Calculated properties

With r²SCAN, we obtain for Ti$_{4}$Pd$_{5}$Zn (P4/mmm) a shortest Pd–Zn bond length of 2.65 Å and a shortest Ti–Pd bond length of 2.76 Å.
Calculations on Sr3In2Sn4 (C2/m) with r²SCAN yield a d$_{NN}$(Sn–Sn) of 2.79 Å, a shortest In–Sn bond length of 2.93 Å and a shortest Sr–Sn bond length of 3.38 Å.